Simulation summary

crystal & space group & system & theory & remark & defect formation energy [eV] \\
\hline
AlGa$_2$ZnBa & I$\bar{4}$m2 & neutral missing Ba atom ($\mathrm{v_{Ba}}$), 25-atom simulation cell, with respect to the elemental phases & r2SCAN+D3(BJ)+SOC & doubtful: it includes the strain energy of another functional's geometry & 3.77 \\
2H-CrS$_2$ & P6$_3$/mmc & neutral S self-interstitial ($\mathrm{S_{i}}$), supercell size: 24 atoms, chemical potential limit: Cr-rich & PET-OMat-S (machine-learned potential) & doubtful: it includes the strain energy of another functional's geometry & 3.18 \\
AlZnCu$_2$Sc$_4$ & R$\bar{3}$m & neutral missing Zn atom ($\mathrm{v_{Zn}}$), 32-atom simulation cell, with respect to the elemental phases & r2SCAN & - & 1.43 \\
Al$_3$Cu$_2$Pt$_3$ & P4mm & neutral Pt on the Al site ($\mathrm{Pt_{Al}}$) (next to 6 Al, 4 Cu and 2 Pt), 32-atom simulation cell, with respect to the elemental phases & r2SCAN+SOC & doubtful: it includes the strain energy of another functional's geometry & -0.96 \\